DFT results

## NbFe<sub>2</sub>Rh<sub>3</sub> (space group P4/mmm)
r2SCAN meta-GGA results
volume: 13.8 Å³ per atom

## La2AlWN5 (space group P-1)
r2SCAN meta-GGA results
volume: 15.5 Å³ per atom

## Ca<sub>3</sub>Sb (space group C2/m)
r2SCAN meta-GGA results
remark: the magnetic order is undecided
net magnetic moment: 0.02 μB per atom

## Al<sub>3</sub>O<sub>4</sub>(OH) (space group Cc)
r2SCAN meta-GGA results
computed band gap: 4.99 eV